Calculated properties

| crystal | space group | system | functional | remark | mean phonon-defect scattering rate from the force-constant change alone (0.5 THz) [ns⁻¹] | mean phonon-defect scattering rate from the force-constant change alone (1 THz) [ns⁻¹] | mean phonon-defect scattering rate from the force-constant change alone (1.5 THz) [ns⁻¹] | mean phonon-defect scattering rate from the force-constant change alone (2 THz) [ns⁻¹] | mean phonon-defect scattering rate from the force-constant change alone (3 THz) [ns⁻¹] | mean phonon-defect scattering rate from the force-constant change alone (4 THz) [ns⁻¹] |
|---|---|---|---|---|---|---|---|---|---|---|
| rhombohedral IGZO | R3m, no. 160 | point defect Co_In, ordered structure, neutral charge state, defect concentration 1×10²⁰ cm⁻³ | HSE06 (partly with r2SCAN force constants) + T-matrix and Boltzmann transport | the same calculation in r2SCAN missed its lab check; the real, disordered material conducts heat much less well | 0.0047 | 0.072 | 0.36 | 1.1 | 31 | 28 |